Simulation summary

We ran DFT-r2SCAN on the (110) surface of PdAuIn2 [Fm-3m] (4.7 Å film) and found that its mean nearest-neighbor separation is 2.881 Å, its film thickness t from the outermost nuclear positions is 2.505 Å and its shortest interatomic distance is 2.870 Å.

When the (11-20) surface of Hf2ZrNbN4 [P-6m2] (4.6 Å film) is calculated with DFT-r2SCAN, the mean nearest-neighbor separation is 2.078 Å, the film thickness t from the outermost nuclear positions is 3.073 Å and the shortest interatomic distance is 2.000 Å.

We ran DFT-HSE06 on a monoclinic Pb7Se6Te(001) slab [C2/m] (9.6-Å-thick slab) and found that its mean nearest-neighbor separation is 2.861 Å, its film thickness t from the outermost nuclear positions is 8.074 Å and its shortest interatomic distance is 2.814 Å.

We ran DFT-r2SCAN on an orthorhombic NiCuAl(001) slab [Cmcm] (5.7-Å-thick slab) and found that its mean nearest-neighbor separation is 2.436 Å, its film thickness t from the outermost nuclear positions is 3.894 Å and its shortest interatomic distance is 2.396 Å.

When the (100) surface of TiNbGe [P4/nmm] (10.8 Å film) is calculated with DFT-r2SCAN, the mean nearest-neighbor separation is 2.640 Å, the film thickness t from the outermost nuclear positions is 9.501 Å and the shortest interatomic distance is 2.577 Å.

When a thin (100)-oriented layer of MgRuGa (approximately 10 Å thick, indexed in the ordered unit cell, with Zn on the outermost Ga sites) is calculated with DFT-PBEsol, the mean nearest-neighbor separation is 2.587 Å, the thickness between the outermost atoms is 8.960 Å and the substituent–host nearest-neighbor distance in the film is 2.528 Å.

When the (100) surface of SrCaHgAs2 [Cmc21] (8.7 Å film) is calculated with DFT-HSE06, the mean nearest-neighbor separation is 2.769 Å, the film thickness t from the outermost nuclear positions is 7.115 Å and the shortest interatomic distance is 2.601 Å.

We ran DFT-PBEsol on a monoclinic Co2Pd3Ni4(001) slab [C2/m] (5.5-Å-thick slab) and found that its mean nearest-neighbor separation is 2.442 Å, its film thickness t from the outermost nuclear positions is 3.910 Å and its shortest interatomic distance is 2.362 Å.